Simulation summary

According to ωB97X-D3(BJ), gaseous CrO2(OEt)2⁻ (doublet, anion of: diethoxodioxochromium) has a lowest Hirshfeld spin population on one ethoxo ligand of 0.04 and a highest Hirshfeld spin population on one ethoxo ligand of 0.05.